Computed values

[r2SCAN] NaBi3O4I2 (space group Amm2): hole mass (along b) = 0.65 m_e, hole mass (along a) = 0.79 m_e
[r2SCAN] Ti6AsN4 (space group Cmcm): permittivity at 633 nm (ε1) = -6.7, permittivity at 633 nm (ε2) = 21